Simulation summary

At the r²SCAN level, Ba2CaZnO4 (Cmmm) shows a conduction-band effective mass of 0.36 m₀. According to PBEsol+D3(BJ), ordered Mg₀.₅Zn₀.₅SnP₁.₅Sb₀.₅ (P1, triclinic) (remark: doubtful) has a conduction-band effective mass of 0.08 m₀.